Simulation summary

When aqueous HF/H3O⁺ etching of the Si-N bond of Si(NH2)2-NH within the Si(NH2)2NH(SiH2NH) ring (cluster representing silicon nitride) (3 further explicit waters, etchant at 1 mol/L, its parts already together, associative path) is calculated with LC-ωPBE-D3(BJ)/SMD//B3LYP-D4 (remark: this method missed its lab check; ωB97M-V's Si-N barriers are far below those from measured etch rates), the Δ‡G at 25 °C (greatest increase from the reactants or any preceding local minimum, counting those off the path) is 18.1 kJ/mol and the log10(k_Eyring/s⁻¹) per bond at 25 °C with 1 mol/L pre-associated etchant is 9.6.
We ran PBE0-D3(BJ)/SMD//B3LYP-D4 on Si–N bond cleavage by F⁻ in the silicon nitride cluster model Si(OH)3-NHSi(NH2)3 in aqueous solution (3 further explicit waters, etchant at 1 mol/L, an alternative to the lowest path found, associative path) (remark: this method missed its lab check; ωB97M-V's Si-N barriers are far below those from measured etch rates) and found that its Gibbs energy of activation at 25 °C taken as the largest increase from the reactants or any preceding minimum is 66.8 kJ/mol.
When the NH3-aided aqueous reaction of water with the SiGe model cluster Ge(SiH3)3-SiH3 that breaks the Ge–Si bond (3 further explicit waters, etchant at 1 mol/L, direct path with no adduct) is calculated with ωB97M-V/SMD//B3LYP-D4 (remark: this method missed its lab check; ωB97M-V's barriers for Ge and SiGe are far above those from measured etch rates), the Gibbs energy of activation at 25 °C taken as the largest increase from the reactants or any preceding minimum is 186.4 kJ/mol, the log₁₀(k_TST/s⁻¹) per bond (25 °C, [etchant] = 1 M) is -19.9 and the common logarithm of the per-bond second-order rate constant k2 in L mol⁻¹ s⁻¹ (Eyring theory, 25 °C, infinite dilution) is -19.9.
When F⁻-assisted H2O2 oxidation of the Si–H bond in Si(SiH3)2(OH)-H in water (Si cluster model) (3 further explicit waters, etchant at 1 mol/L, its parts already together, multistep oxidation) is calculated with PBE0-D3(BJ)/SMD//B3LYP-D4 (remark: this method missed its lab check), the Gibbs energy of activation at 25 °C taken as the largest increase from the reactants or any preceding minimum is 79.1 kJ/mol and the log10(k_Eyring/s⁻¹) per bond at 25 °C with 1 mol/L pre-associated etchant is -1.1.
When H3PO4-promoted hydrolytic Ge-H bond rupture in the Ge(GeH3)3-H germanium cluster in water (3 further explicit waters, etchant at 1 mol/L, direct path with no adduct) is calculated with LC-ωPBE-D3(BJ)/SMD//B3LYP-D4 (remark: this method missed its lab check; ωB97M-V's barriers for Ge and SiGe are far above those from measured etch rates), the Gibbs energy of activation at 25 °C taken as the largest increase from the reactants or any preceding minimum is 157.2 kJ/mol and the log₁₀(k_TST/s⁻¹) per bond (25 °C, [etchant] = 1 M) is -14.8.
We ran LC-ωPBE-D3(BJ)/SMD//B3LYP-D4 on the hydrolytic ring opening of the silicon nitride model cluster Si(NH2)2NH(SiH2NH)3 at the Si–N bond of Si(NH2)2-NH with H3PO4 assistance in aqueous solution (3 further explicit waters, etchant at 1 mol/L, associative path) (remark: this method missed its lab check; probably overstates the barrier, as another protonated group would leave first; another path, with a much lower barrier, may be taken instead; ωB97M-V's Si-N barriers are far below those from measured etch rates) and found that its Gibbs energy of activation at 25 °C taken as the largest increase from the reactants or any preceding minimum is 56.9 kJ/mol and its log₁₀(k_TST/s⁻¹) per bond (25 °C, [etchant] = 1 M) is 2.8.
When hydrolysis of the Si–O bond in the SiO2 cluster model Si(OSiH3)(OH)2-OSiH3 by H2O in aqueous solution (6 further explicit waters, in pure water, associative path) is calculated with ωB97M-V/SMD//B3LYP-D4 (remark: this method missed its lab check), the Gibbs energy of activation at 25 °C taken as the largest increase from the reactants or any preceding minimum is 76.8 kJ/mol and the log10 of the Eyring rate constant per bond (s⁻¹) in pure water at 25 °C is -0.7.
When the aqueous reaction of HCl with Si(NHSiH3)2F–NHSiH3 (a molecular model of silicon nitride) to cleave the Si–N linkage (3 further explicit waters, etchant at 1 mol/L, its parts already together, associative path) is calculated with PBE0-D3(BJ)/SMD//B3LYP-D4 (remark: this method missed its lab check; ωB97M-V's Si-N barriers are far below those from measured etch rates), the Gibbs energy of activation at 25 °C taken as the largest increase from the reactants or any preceding minimum is 59.1 kJ/mol and the log10(k_Eyring/s⁻¹) per bond at 25 °C with 1 mol/L pre-associated etchant is 2.4.
When OH⁻-induced splitting of TaO(OH)2-OTaO(OH)2 (Ta2O5 model cluster) at its Ta–O bond under aqueous conditions (6 further explicit waters, etchant at 1 mol/L, hydrolysis) is calculated with LC-ωPBE-D3(BJ)/SMD//B3LYP-D4 (remark: this method missed its lab check; the metal has fewer neighbors than in many solids, so may react far more easily than its film; the metal may hold too few waters; ωB97M-V's barriers on metals are below measured ones; forms with a further bridge, which can be much lower, were left out), the Gibbs energy of activation at 25 °C taken as the largest increase from the reactants or any preceding minimum is 59.8 kJ/mol and the log₁₀(k_TST/s⁻¹) per bond (25 °C, [etchant] = 1 M) is 2.3.
We ran ωB97M-V/SMD//B3LYP-D4 on aqueous OH⁻ attack on the Si-H bond of Si(SiH3)F2-H, a cluster model of silicon, in the presence of N(CH3)4⁺ (3 further explicit waters, etchant at 1 mol/L, its parts already together, associative path) (remark: this method missed its lab check; another path, with a much lower barrier, may be taken instead) and found that its Gibbs energy of activation at 25 °C taken as the largest increase from the reactants or any preceding minimum is 66.0 kJ/mol and its log10(k_Eyring/s⁻¹) per bond at 25 °C with 1 mol/L pre-associated etchant is 1.2.
When the aqueous cleavage of the Ta-O bond of TaO(OH)2-OTaO(OH)2 (a cluster model of Ta2O5) by H2O2 (keeping its O-O bond) (3 further explicit waters, etchant at 1 mol/L, a path on which the metal first binds the new group) is calculated with ωB97M-V/C-PCM//B3LYP-D4 (remark: this method missed its lab check; the metal has fewer neighbors than in many solids, so may react far more easily than its film; the metal may hold too few waters; ωB97M-V's barriers on metals are below measured ones; forms with a further bridge, which can be much lower, were left out), the Δ‡G at 25 °C (greatest increase from the reactants or any preceding local minimum, counting those off the path) is 97.5 kJ/mol and the log₁₀(k_TST/s⁻¹) per bond (25 °C, [etchant] = 1 M) is -4.3.
We ran ωB97M-V/C-PCM//B3LYP-D4 on Si–O bond scission by water in the low-k SiOCH cluster model Si(CH3)(OH)2–OSiH3 under aqueous conditions (1 further explicit water, in pure water, an alternative to the lowest path found, associative path) (remark: this method missed its lab check) and found that its Gibbs energy of activation at 25 °C taken as the largest increase from the reactants or any preceding minimum is 131.7 kJ/mol.
When the aqueous oxidation of the Si-Sb bond of SiH2(OH)-SbH2 (a cluster model of antimony-doped silicon) by H2O2 with HCl (3 further explicit waters, etchant at 1 mol/L, its parts already together, an alternative to the lowest path found, multistep oxidation) is calculated with r²SCAN-D4/SMD//B3LYP-D4 (remark: this method missed its lab check; rough, as a constrained structure stands in for a saddle), the Gibbs energy of activation at 25 °C taken as the largest increase from the reactants or any preceding minimum is 43.5 kJ/mol.
When the aqueous cleavage of the Si-Si bond of SiF-Si at a corner of a ten-atom cage cut from silicon and capped with H, as on a (111) face (a cluster model of silicon) by water (helped by NH3) (3 further explicit waters, etchant at 1 mol/L, associative path) is calculated with ωB97M-V/C-PCM//B3LYP-D4 (remark: this method missed its lab check), the Gibbs energy of activation at 25 °C taken as the largest increase from the reactants or any preceding minimum is 54.8 kJ/mol and the log₁₀(k_TST/s⁻¹) per bond (25 °C, [etchant] = 1 M) is 3.2.
We ran ωB97M-V/SMD//B3LYP-D4 on the oxidative attack of the aqueous HO2⁻ ion on the Ge–Si bond of Ge(OSiH3)3-SiH3 (a model cluster for SiGe covered by its native oxide) (3 further explicit waters, etchant at 1 mol/L, multistep oxidation) (remark: this method missed its lab check; another path, with a much lower barrier, may be taken instead; ωB97M-V's barriers for Ge and SiGe are far above those from measured etch rates) and found that its Δ‡G at 25 °C (greatest increase from the reactants or any preceding local minimum, counting those off the path) is 65.1 kJ/mol and its log₁₀(k_TST/s⁻¹) per bond (25 °C, [etchant] = 1 M) is 1.4.
We ran ωB97M-V/SMD//B3LYP-D4 on the aqueous cleavage of the Zr-O bond of Zr(OH)F2-OZr(OH)3 (a cluster model of ZrO2) by H3PO4 (3 further explicit waters, etchant at 1 mol/L, a second alternative to the lowest path found, a path on which the metal first binds the new group) (remark: this method missed its lab check; the metal has fewer neighbors than in many solids, so may react far more easily than its film; the metal may hold too few waters; ωB97M-V's barriers on metals are below measured ones; forms with a further bridge, which can be much lower, were left out) and found that its Gibbs energy of activation at 25 °C taken as the largest increase from the reactants or any preceding minimum is 60.7 kJ/mol.
When H3O⁺-mediated Ge–Si bond hydrolysis in GeH2(OH)–SiH3 (SiGe cluster model) in aqueous solution (3 further explicit waters, etchant at 1 mol/L, an alternative to the lowest path found, associative path) is calculated with LC-ωPBE-D3(BJ)/SMD//B3LYP-D4 (remark: this method missed its lab check; rough, as a constrained structure stands in for a saddle; probably too high, as the hydronium must stay beside the bond; ωB97M-V's barriers for Ge and SiGe are far above those from measured etch rates), the Gibbs energy of activation at 25 °C taken as the largest increase from the reactants or any preceding minimum is 212.5 kJ/mol.
We ran PBE0-D3(BJ)/SMD//B3LYP-D4 on the splitting of Si(OH)3-OH at its Si-O bond by HF2⁻ dissolved in water (6 further explicit waters, etchant at 1 mol/L, an alternative to the lowest path found, associative path) (remark: this method missed its lab check) and found that its Gibbs energy of activation at 25 °C taken as the largest increase from the reactants or any preceding minimum is 60.1 kJ/mol.
We ran PBE0-D3(BJ)/SMD//B3LYP-D4 on Sn–O bond cleavage in Sn(CH3)(OH)2-OSn(OH)2CH3 (tin-oxo photoresist cluster model) by HCl in aqueous solution (3 further explicit waters, etchant at 1 mol/L, its parts already together, an alternative to the lowest path found, a path on which the metal first binds the new group) (remark: this method missed its lab check; the vibrations don't confirm a saddle; the metal has fewer neighbors than in many solids, so may react far more easily than its film; the metal may hold too few waters; ωB97M-V's barriers on metals are below measured ones; forms with a further bridge, which can be much lower, were left out) and found that its Gibbs energy of activation at 25 °C taken as the largest increase from the reactants or any preceding minimum is 20.0 kJ/mol.
When Zr–O bond cleavage in Zr(OH)3-OZr(OH)3 (a cluster model of ZrO2) by HF in aqueous solution (4 further explicit waters, etchant at 1 mol/L, an alternative to the lowest path found, a path on which the metal first binds the new group) is calculated with ωB97M-V/SMD//B3LYP-D4 (remark: this method missed its lab check; the metal has fewer neighbors than in many solids, so may react far more easily than its film; the metal may hold too few waters; ωB97M-V's barriers on metals are below measured ones; forms with a further bridge, which can be much lower, were left out), the Gibbs energy of activation at 25 °C taken as the largest increase from the reactants or any preceding minimum is 55.9 kJ/mol.
When the reaction of Si(OH)3-PH2 (a cluster model of phosphorus-doped silicon) with water in aqueous solution that cleaves the Si-P bond (3 further explicit waters, in pure water, an alternative to the lowest path found, direct path with no adduct) is calculated with DLPNO-CCSD(T)/CBS//B3LYP-D4 plus ωB97M-V/SMD solvation (remark: this method missed its lab check), the Gibbs energy of activation at 25 °C taken as the largest increase from the reactants or any preceding minimum is 117.3 kJ/mol.
We ran DLPNO-CCSD(T)/CBS//B3LYP-D4 plus ωB97M-V/SMD solvation on the aqueous cleavage of the Si-Si bond of Si(SiH3)(OH)2-SiH3 (a cluster model of silicon) by water (2 further explicit waters, in pure water, direct path with no adduct) (remark: this method missed its lab check; a lower path may exist) and found that its Gibbs energy of activation at 25 °C taken as the largest increase from the reactants or any preceding minimum is 112.0 kJ/mol and its log10 of the Eyring rate constant per bond (s⁻¹) in pure water at 25 °C is -6.8.
We ran ωB97M-V/SMD//B3LYP-D4 on the aqueous cleavage of the In-N bond of In(OH)F(H2O)-NHIn(OH)2(H2O) (a cluster model of InN) by HF with H3O⁺ (3 further explicit waters, etchant at 1 mol/L, its parts already together, a path on which the metal first binds the new group) (remark: this method missed its lab check; the metal has fewer neighbors than in many solids, so may react far more easily than its film; the metal may hold too few waters; ωB97M-V's barriers on metals are below measured ones; forms with a further bridge, which can be much lower, were left out) and found that its Gibbs energy of activation at 25 °C taken as the largest increase from the reactants or any preceding minimum is 73.8 kJ/mol and its log10(k_Eyring/s⁻¹) per bond at 25 °C with 1 mol/L pre-associated etchant is -0.1.
We ran PBE0-D3(BJ)/SMD//B3LYP-D4 on aqueous-phase Si–Ge bond scission by HF + H3O⁺ in the SiGe model cluster Si(GeH3)2(OH)-GeH3 (3 further explicit waters, etchant at 1 mol/L, its parts already together, associative path) (remark: this method missed its lab check; ωB97M-V's barriers for Ge and SiGe are far above those from measured etch rates) and found that its Gibbs energy of activation at 25 °C taken as the largest increase from the reactants or any preceding minimum is 109.9 kJ/mol and its log10(k_Eyring/s⁻¹) per bond at 25 °C with 1 mol/L pre-associated etchant is -6.5.
When aqueous-phase Si–O bond scission by H3PO4 + H3O⁺ in the SiO2 model cluster Si(OSiH3)2(OH)-OSiH3 (3 further explicit waters, etchant at 1 mol/L, its parts already together, associative path) is calculated with ωB97M-V/C-PCM//B3LYP-D4 (remark: this method missed its lab check), the Gibbs energy of activation at 25 °C taken as the largest increase from the reactants or any preceding minimum is 88.7 kJ/mol and the log10(k_Eyring/s⁻¹) per bond at 25 °C with 1 mol/L pre-associated etchant is -2.7.
We ran ωB97M-V/SMD//B3LYP-D4 on the aqueous cleavage of the Si-O bond of SiF3-OAl(OH)2(H2O) (a cluster model of a silicate of Al) by F⁻ (3 further explicit waters, etchant at 1 mol/L, an alternative to the lowest path found, associative path) (remark: this method missed its lab check; the metal has fewer neighbors than in many solids, so may react far more easily than its film; the metal may hold too few waters; forms with a further bridge, which can be much lower, were left out) and found that its Gibbs energy of activation at 25 °C taken as the largest increase from the reactants or any preceding minimum is 39.3 kJ/mol.
We ran ωB97M-V/SMD//B3LYP-D4 on the aqueous cleavage of the Si-O bond of Si(CH2CH2CF3)(OH)2-OSiH3 (a cluster model of a low-k film or a silane's monolayer) by water (3 further explicit waters, in pure water, associative path) (remark: this method missed its lab check) and found that its Gibbs energy of activation at 25 °C taken as the largest increase from the reactants or any preceding minimum is 103.9 kJ/mol and its log10 of the Eyring rate constant per bond (s⁻¹) in pure water at 25 °C is -5.4.
We ran ωB97M-V/SMD//B3LYP-D4 on aqueous HF etching of the Si–Si bond in SiH2(NH2)-SiH3, a cluster model of Si-rich nitride (3 further explicit waters, etchant at 1 mol/L, an alternative to the lowest path found, associative path) (remark: this method missed its lab check; rough, as a constrained structure stands in for a saddle) and found that its Gibbs energy of activation at 25 °C taken as the largest increase from the reactants or any preceding minimum is 106.7 kJ/mol.
We ran LC-ωPBE-D3(BJ)/SMD//B3LYP-D4 on the aqueous cleavage of the Si-N bond of Si(NH2)(OH)2-N(SiH3)2 (a cluster model of silicon nitride) by two HF (3 further explicit waters, etchant at 1 mol/L, its parts already together, an alternative to the lowest path found, associative path) (remark: this method missed its lab check; ωB97M-V's Si-N barriers are far below those from measured etch rates) and found that its Gibbs energy of activation at 25 °C taken as the largest increase from the reactants or any preceding minimum is 32.4 kJ/mol.
When the oxidation of the Ge-Ge bond in the GeH(GeH3)2-GeH3 cluster (a model for germanium) by H2O2 in the presence of F⁻ in aqueous medium (3 further explicit waters, etchant at 1 mol/L, its parts already together, one-step oxidation) is calculated with PBE0-D3(BJ)/SMD//B3LYP-D4 (remark: this method missed its lab check; ωB97M-V's barriers for Ge and SiGe are far above those from measured etch rates), the Gibbs energy of activation at 25 °C taken as the largest increase from the reactants or any preceding minimum is 152.7 kJ/mol and the log10(k_Eyring/s⁻¹) per bond at 25 °C with 1 mol/L pre-associated etchant is -14.0.
When OH⁻-induced splitting of SiF3-NHCH3 (SiCN model cluster) at its Si–N bond under aqueous conditions (3 further explicit waters, etchant at 1 mol/L, associative path) is calculated with ωB97M-V/C-PCM//B3LYP-D4 (remark: this method missed its lab check; ωB97M-V's Si-N barriers are far below those from measured etch rates), the Gibbs energy of activation at 25 °C taken as the largest increase from the reactants or any preceding minimum is 42.8 kJ/mol and the log₁₀(k_TST/s⁻¹) per bond (25 °C, [etchant] = 1 M) is 5.3.
When the aqueous cleavage of the Ge-Ge bond of Ge(OGeH3)(GeH3)2-GeH3 (a cluster model of germanium under its native oxide) by HF (3 further explicit waters, etchant at 1 mol/L, direct path with no adduct) is calculated with ωB97M-V/C-PCM//B3LYP-D4 (remark: this method missed its lab check; ωB97M-V's barriers for Ge and SiGe are far above those from measured etch rates), the Gibbs energy of activation at 25 °C taken as the largest increase from the reactants or any preceding minimum is 159.5 kJ/mol and the log₁₀(k_TST/s⁻¹) per bond (25 °C, [etchant] = 1 M) is -15.1.